Relaxed structures from a DFT study of the reaction O-H* + O-Al(OH)2* → (O)2Al(OH)* + H2O (condensation; following O-H* + AlMe3 → O-AlMe2* + CH4 and then O-AlMe2* + H2O → O-AlMe(OH)* + CH4 and then O-AlMe(OH)* + H2O → O-Al(OH)2* + CH4; the grafted Al is bonded to one O and one OH of the surface) on amorphous SiO2 with 4.1 OH per nm²

They can include metastable forms, forms that only their symmetry keeps from distorting, and reference structures, such as a clean host or a free molecule. Many lattices were held, and may come from another functional. Learned potentials proposed many of the starting structures, and made any amorphous part.

A slab (1 Al, 1 C, 15 H, 61 O and 29 Si atoms), relaxed in r2SCAN+rVV10 with the first 34 atoms held:
107
Lattice="12.0481 0 0 -0.1842 12.0409 0 0 0 25" pbc="T T F"
H 6.495 8.504 6
H 1.397 2.37 6.221
H 5.891 4.253 6.189
H 11.44 11.547 6.236
O 0.269 11.591 6.618
O 0.771 2.226 6.933
O 8.161 3.645 7.092
H 10.633 4.226 7.212
Si 6.606 3.958 7.436
Si 6.571 8.685 7.449
Si 0.771 0.764 7.654
O 7.192 10.182 7.744
H 2.94 4.14 7.884
Si 9.444 3.98 8.027
O 5.941 2.668 8.148
O 7.549 7.546 8.092
O 5.076 8.57 8.086
O 2.237 0.405 8.21
O 6.488 5.182 8.481
O 9.145 0.083 8.704
O 11.695 0.874 8.784
O 9.067 5.368 8.81
O 3.884 10.753 8.875
O 9.703 2.679 8.951
Si 7.654 6.183 8.968
Si 7.948 10.878 9.001
Si 3.326 0.06 9.347
Si 10.2 1.178 9.301
Si 4.285 9.267 9.312
O 8.806 9.659 9.647
O 2.968 8.441 9.835
O 6.863 11.426 10.101
O 5.329 9.28 10.562
O 2.308 11.819 10.685
Si 2.995 4.29 9.331
O 2.973 5.886 9.46
O 4.475 1.166 9.666
Si 5.363 2.526 9.679
O 4.374 3.755 9.985
O 1.794 3.562 10.15
O 7.319 6.449 10.525
Si 2.843 7.018 10.577
O 10.309 1.072 10.905
O 6.502 2.658 10.861
Si 9.227 9.501 11.207
O 1.41 6.794 11.301
O 10.719 10.015 11.461
O 11.729 3.219 11.576
O 4.153 7.009 11.552
Si 1.3 3.292 11.676
O 9.017 7.993 11.716
Si 7.094 11.463 11.708
O 9.032 3.157 11.802
Si 10.439 2.324 11.934
Si 7.662 7.131 11.938
Si 4.95 8.395 11.904
Si 2.031 0.278 12.148
O 7.866 0.86 12.092
Si 7.589 2.44 12.057
O 8.234 10.405 12.101
O 1.978 1.909 12.232
O 0.348 11.796 12.378
O 6.406 8.016 12.489
O 1.694 4.559 12.629
O 5.853 11.186 12.705
Si 1.165 6.103 12.76
O 3.912 9.218 12.825
Si 11.48 10.543 12.784
O 7.977 6.07 13.106
O 11.697 6.137 13.34
O 0.293 9.277 13.274
O 2.773 11.605 13.278
O 10.679 1.761 13.42
O 7.213 2.773 13.627
O 1.964 7.129 13.749
O 10.455 11.15 13.911
Si 3.338 10.229 13.953
Si 1.148 8.414 14.363
Si 5.93 11.186 14.357
Si 10.295 0.607 14.48
H 7.577 4.274 14.634
Si 8.215 6.393 14.686
H 8.027 10.528 14.732
O 6.175 0.671 14.841
O 8.721 0.751 14.783
Si 7.397 1.712 14.925
Si 11.306 6.428 14.932
O 2.243 9.481 14.889
O 7.128 10.22 14.897
O 4.562 10.582 14.929
O 9.731 6.81 14.976
H 7.165 8.36 15.203
O 7.921 4.888 15.324
O 7.169 7.397 15.347
O 0.082 7.78 15.392
O 11.049 0.872 15.893
O 11.714 5.205 15.852
H 11.991 0.708 15.98
H 11.052 4.54 16.225
O 7.387 2.526 16.268
H 10.343 2.648 16.664
O 9.992 3.542 16.747
Al 8.288 3.875 16.901
H 6.611 5.146 18.338
C 7.674 4.896 18.416
H 8.218 5.842 18.512
H 7.814 4.36 19.36

A slab (1 Al, 1 C, 15 H, 61 O and 29 Si atoms), relaxed in r2SCAN+rVV10 with the first 34 atoms held:
107
Lattice="12.0481 0 0 -0.1842 12.0409 0 0 0 25" pbc="T T F"
H 6.495 8.504 6
H 1.397 2.37 6.221
H 5.891 4.253 6.189
H 11.44 11.547 6.236
O 0.269 11.591 6.618
O 0.771 2.226 6.933
O 8.161 3.645 7.092
H 10.633 4.226 7.212
Si 6.606 3.958 7.436
Si 6.571 8.685 7.449
Si 0.771 0.764 7.654
O 7.192 10.182 7.744
H 2.94 4.14 7.884
Si 9.444 3.98 8.027
O 5.941 2.668 8.148
O 7.549 7.546 8.092
O 5.076 8.57 8.086
O 2.237 0.405 8.21
O 6.488 5.182 8.481
O 9.145 0.083 8.704
O 11.695 0.874 8.784
O 9.067 5.368 8.81
O 3.884 10.753 8.875
O 9.703 2.679 8.951
Si 7.654 6.183 8.968
Si 7.948 10.878 9.001
Si 3.326 0.06 9.347
Si 10.2 1.178 9.301
Si 4.285 9.267 9.312
O 8.806 9.659 9.647
O 2.968 8.441 9.835
O 6.863 11.426 10.101
O 5.329 9.28 10.562
O 2.308 11.819 10.685
Si 2.993 4.291 9.332
O 2.97 5.886 9.465
O 4.476 1.166 9.665
Si 5.362 2.527 9.68
O 4.372 3.755 9.985
O 1.791 3.566 10.151
O 7.317 6.451 10.524
Si 2.842 7.02 10.581
O 10.312 1.075 10.905
O 6.499 2.662 10.865
Si 9.229 9.498 11.205
O 1.413 6.799 11.312
O 10.725 10.004 11.449
O 11.728 3.224 11.582
O 4.153 7.013 11.556
Si 1.301 3.294 11.678
O 9.016 7.992 11.719
Si 7.098 11.466 11.706
O 9.034 3.161 11.802
Si 10.44 2.326 11.935
Si 7.66 7.13 11.938
Si 4.951 8.397 11.906
Si 2.03 0.281 12.147
O 7.875 0.862 12.079
Si 7.592 2.44 12.056
O 8.239 10.406 12.101
O 1.981 1.912 12.228
O 0.344 11.801 12.364
O 6.407 8.016 12.491
O 1.696 4.56 12.632
O 5.86 11.195 12.708
Si 1.169 6.103 12.769
O 3.918 9.224 12.829
Si 11.497 10.532 12.765
O 7.977 6.064 13.101
O 0.333 9.275 13.237
O 2.772 11.608 13.275
O 10.677 1.758 13.421
O 11.701 6.141 13.351
O 7.228 2.758 13.634
O 1.971 7.124 13.764
O 10.462 11.114 13.899
Si 3.342 10.239 13.955
Si 1.162 8.423 14.354
Si 5.937 11.181 14.36
Si 10.316 0.579 14.455
H 7.623 4.241 14.616
H 8.022 10.449 14.62
Si 8.224 6.374 14.681
O 8.735 0.707 14.751
O 6.194 0.66 14.861
Si 7.429 1.687 14.924
Si 11.311 6.457 14.938
O 2.251 9.488 14.891
O 7.128 10.194 14.881
O 4.565 10.59 14.933
O 9.731 6.825 14.968
H 7.139 8.311 15.214
O 7.977 4.855 15.303
O 7.16 7.35 15.359
O 0.071 7.825 15.377
O 11.182 0.882 15.796
O 11.738 5.273 15.897
H 11.108 4.553 16.223
O 7.464 2.496 16.27
H 11.435 0.155 16.37
H 10.46 2.628 16.578
O 10.083 3.508 16.693
Al 8.384 3.846 16.871
H 6.768 5.177 18.324
C 7.826 4.902 18.384
H 8.396 5.836 18.448
H 7.974 4.382 19.336

A slab (1 Al, 1 C, 15 H, 61 O and 29 Si atoms), relaxed in r2SCAN+rVV10 with the first 34 atoms held:
107
Lattice="12.0481 0 0 -0.1842 12.0409 0 0 0 25" pbc="T T F"
H 6.495 8.504 6
H 1.397 2.37 6.221
H 5.891 4.253 6.189
H 11.44 11.547 6.236
O 0.269 11.59 6.618
O 0.771 2.226 6.933
O 8.161 3.645 7.092
H 10.634 4.226 7.212
Si 6.606 3.958 7.436
Si 6.571 8.685 7.449
Si 0.771 0.764 7.654
O 7.192 10.182 7.744
H 2.94 4.14 7.884
Si 9.444 3.98 8.027
O 5.941 2.668 8.148
O 7.549 7.546 8.092
O 5.076 8.57 8.086
O 2.237 0.405 8.21
O 6.488 5.182 8.481
O 9.145 0.083 8.704
O 11.695 0.874 8.784
O 9.067 5.368 8.81
O 3.884 10.753 8.875
O 9.703 2.679 8.951
Si 7.654 6.183 8.968
Si 7.948 10.878 9
Si 3.326 0.06 9.346
Si 10.2 1.178 9.301
Si 4.285 9.267 9.312
O 8.806 9.659 9.647
O 2.968 8.441 9.835
O 6.863 11.426 10.101
O 5.329 9.28 10.562
O 2.308 11.819 10.685
Si 2.988 4.289 9.329
O 2.973 5.886 9.454
O 4.477 1.166 9.665
Si 5.357 2.528 9.677
O 4.365 3.754 9.985
O 1.784 3.566 10.145
O 7.316 6.449 10.525
Si 2.844 7.016 10.571
O 10.305 1.073 10.905
O 6.494 2.674 10.857
Si 9.225 9.506 11.211
O 1.407 6.795 11.289
O 10.713 10.015 11.487
O 11.723 3.221 11.578
O 4.15 7.008 11.551
Si 1.294 3.288 11.672
O 9.009 7.996 11.721
Si 7.09 11.467 11.708
O 9.026 3.168 11.787
Si 10.429 2.327 11.934
Si 7.656 7.133 11.936
Si 4.946 8.395 11.904
Si 7.585 2.449 12.045
Si 2.027 0.276 12.149
O 7.852 0.87 12.078
O 8.23 10.409 12.103
O 1.978 1.909 12.224
O 0.345 11.793 12.371
O 6.399 8.009 12.497
O 1.691 4.559 12.623
Si 1.167 6.102 12.745
O 5.854 11.185 12.71
O 3.911 9.217 12.826
Si 11.477 10.552 12.809
O 7.973 6.064 13.103
O 11.695 6.137 13.324
O 0.283 9.275 13.295
O 2.772 11.601 13.275
O 10.644 1.779 13.424
O 7.215 2.78 13.621
O 1.963 7.126 13.739
O 10.469 11.166 13.941
Si 3.335 10.23 13.955
Si 1.156 8.413 14.365
Si 5.925 11.181 14.361
Si 10.298 0.622 14.504
H 7.688 4.221 14.608
O 8.694 0.72 14.734
Si 8.237 6.371 14.676
O 6.155 0.672 14.841
H 8.015 10.522 14.755
Si 7.394 1.692 14.898
Si 11.304 6.44 14.905
O 2.253 9.468 14.893
O 7.115 10.21 14.911
O 4.558 10.577 14.933
O 9.738 6.849 14.953
H 7.13 8.275 15.246
O 8.062 4.831 15.294
O 7.166 7.313 15.389
O 0.105 7.753 15.402
O 11.671 5.194 15.828
O 11.102 0.877 15.871
H 11.023 4.515 16.137
O 7.418 2.512 16.241
H 10.85 1.703 16.323
O 10.006 3.446 16.923
Al 8.278 3.853 16.907
H 10.43 3.529 17.783
H 6.542 5.087 18.292
C 7.608 4.865 18.407
H 8.122 5.827 18.519
H 7.725 4.332 19.356

A slab (1 Al, 1 C, 15 H, 61 O and 29 Si atoms), relaxed in r2SCAN+rVV10 with the first 34 atoms held:
107
Lattice="12.0481 0 0 -0.1842 12.0409 0 0 0 25" pbc="T T F"
H 6.495 8.504 6
H 1.397 2.37 6.221
H 5.891 4.253 6.189
H 11.44 11.547 6.236
O 0.269 11.591 6.618
O 0.771 2.226 6.933
O 8.161 3.645 7.092
H 10.633 4.226 7.212
Si 6.606 3.958 7.436
Si 6.571 8.685 7.449
Si 0.771 0.764 7.654
O 7.192 10.182 7.744
H 2.94 4.14 7.884
Si 9.444 3.98 8.027
O 5.941 2.668 8.148
O 7.549 7.546 8.092
O 5.076 8.57 8.086
O 2.237 0.405 8.21
O 6.488 5.182 8.481
O 9.145 0.083 8.704
O 11.695 0.874 8.784
O 9.067 5.368 8.81
O 3.884 10.753 8.875
O 9.703 2.679 8.951
Si 7.654 6.183 8.968
Si 7.948 10.878 9.001
Si 3.326 0.06 9.347
Si 10.2 1.178 9.301
Si 4.285 9.267 9.312
O 8.806 9.659 9.647
O 2.968 8.441 9.835
O 6.863 11.426 10.101
O 5.329 9.28 10.562
O 2.308 11.819 10.685
Si 2.99 4.29 9.329
O 2.976 5.887 9.456
O 4.476 1.166 9.664
Si 5.358 2.528 9.677
O 4.367 3.754 9.985
O 1.785 3.57 10.148
O 7.314 6.45 10.525
Si 2.844 7.017 10.572
O 10.306 1.073 10.905
O 6.495 2.672 10.857
Si 9.225 9.505 11.211
O 1.409 6.795 11.294
O 10.714 10.014 11.485
O 11.724 3.221 11.578
O 4.15 7.011 11.553
Si 1.295 3.289 11.674
O 9.01 7.995 11.719
Si 7.092 11.467 11.708
O 9.027 3.169 11.786
Si 10.431 2.327 11.933
Si 7.655 7.133 11.935
Si 4.946 8.397 11.905
Si 7.587 2.448 12.044
Si 2.027 0.278 12.149
O 7.856 0.869 12.077
O 8.23 10.408 12.103
O 1.979 1.911 12.224
O 0.344 11.796 12.369
O 6.4 8.011 12.497
O 1.69 4.559 12.628
O 5.855 11.189 12.71
Si 1.169 6.104 12.751
O 3.913 9.221 12.828
Si 11.478 10.554 12.806
O 7.972 6.064 13.101
O 11.697 6.138 13.332
O 0.289 9.279 13.292
O 2.772 11.604 13.274
O 10.646 1.779 13.423
O 7.219 2.781 13.62
O 1.964 7.129 13.742
O 10.467 11.164 13.936
Si 3.338 10.235 13.956
Si 1.159 8.419 14.365
Si 5.929 11.184 14.362
Si 10.301 0.62 14.503
H 7.729 4.212 14.595
O 8.698 0.724 14.737
Si 8.244 6.368 14.673
H 8.017 10.502 14.735
O 6.159 0.674 14.844
Si 7.397 1.695 14.901
Si 11.3 6.457 14.908
O 9.736 6.878 14.94
O 2.257 9.473 14.894
O 7.114 10.207 14.91
O 4.56 10.584 14.934
O 8.11 4.82 15.28
H 7.114 8.248 15.262
O 7.157 7.286 15.397
O 0.106 7.766 15.403
O 11.11 0.871 15.868
O 11.655 5.223 15.852
H 11.027 4.51 16.12
O 7.422 2.52 16.242
H 10.853 1.699 16.319
O 10.035 3.395 16.903
Al 8.317 3.844 16.897
H 10.469 3.49 17.756
H 6.647 5.19 18.26
C 7.696 4.904 18.386
H 8.266 5.833 18.496
H 7.77 4.374 19.341

A slab (1 Al, 13 H, 62 O and 29 Si atoms), relaxed in r2SCAN+rVV10 with the first 34 atoms held:
105
Lattice="12.0481 0 0 -0.1842 12.0409 0 0 0 25" pbc="T T F"
H 6.495 8.504 6
H 1.397 2.37 6.221
H 5.891 4.253 6.189
H 11.44 11.547 6.235
O 0.269 11.591 6.618
O 0.771 2.226 6.933
O 8.161 3.645 7.092
H 10.633 4.226 7.212
Si 6.606 3.958 7.436
Si 6.571 8.685 7.449
Si 0.771 0.764 7.654
O 7.192 10.182 7.744
H 2.94 4.14 7.884
Si 9.444 3.98 8.027
O 5.941 2.668 8.148
O 7.549 7.546 8.092
O 5.076 8.57 8.086
O 2.237 0.405 8.21
O 6.488 5.182 8.481
O 9.145 0.083 8.704
O 11.695 0.874 8.784
O 9.067 5.368 8.81
O 3.884 10.753 8.875
O 9.703 2.679 8.951
Si 7.654 6.183 8.968
Si 7.948 10.878 9.001
Si 3.326 0.06 9.347
Si 10.2 1.178 9.301
Si 4.285 9.267 9.312
O 8.806 9.659 9.647
O 2.968 8.441 9.835
O 6.863 11.426 10.101
O 5.329 9.28 10.562
O 2.308 11.819 10.685
Si 2.986 4.289 9.332
O 2.958 5.886 9.47
O 4.476 1.167 9.665
Si 5.361 2.528 9.681
O 4.366 3.755 9.984
O 1.782 3.571 10.154
O 7.322 6.456 10.526
Si 2.844 7.021 10.582
O 10.308 1.07 10.903
O 6.495 2.674 10.866
Si 9.236 9.508 11.204
O 1.416 6.807 11.327
O 10.73 10.016 11.447
O 11.724 3.214 11.595
O 4.154 7.011 11.557
Si 1.294 3.286 11.68
O 9.026 7.998 11.719
Si 7.097 11.461 11.709
O 9.032 3.157 11.804
Si 10.433 2.31 11.949
Si 7.668 7.14 11.936
Si 4.953 8.399 11.906
Si 2.036 0.284 12.149
O 7.855 0.863 12.075
Si 7.588 2.441 12.057
O 8.243 10.408 12.098
O 1.993 1.916 12.228
O 0.353 11.807 12.365
O 6.408 8.014 12.494
O 1.693 4.556 12.64
O 5.867 11.169 12.716
Si 1.176 6.097 12.773
O 3.909 9.216 12.825
Si 11.487 10.555 12.772
O 7.992 6.075 13.1
O 0.328 9.279 13.219
O 2.79 11.614 13.27
O 10.66 1.738 13.424
O 11.699 6.105 13.366
O 7.219 2.759 13.635
O 1.944 7.121 13.79
Si 3.352 10.246 13.95
O 10.465 11.123 13.903
Si 1.16 8.458 14.342
Si 5.946 11.172 14.37
Si 10.318 0.578 14.507
H 7.619 4.205 14.572
O 8.709 0.686 14.731
Si 8.221 6.341 14.686
H 8.029 10.545 14.815
O 6.172 0.658 14.853
Si 7.42 1.671 14.921
Si 11.317 6.514 14.91
O 2.256 9.497 14.887
O 7.134 10.197 14.916
O 4.574 10.567 14.932
O 9.738 6.772 14.998
H 7.159 8.283 15.239
O 7.986 4.81 15.268
O 7.173 7.32 15.382
O 0.055 7.87 15.375
O 11.145 0.767 15.861
O 11.799 5.307 15.893
H 10.883 1.625 16.284
O 7.435 2.485 16.27
H 10.819 3.811 16.283
O 10.114 3.165 16.423
Al 8.521 3.746 16.749
H 0.141 5.576 16.731
O 8.362 4.739 18.111
H 7.558 5.158 18.412
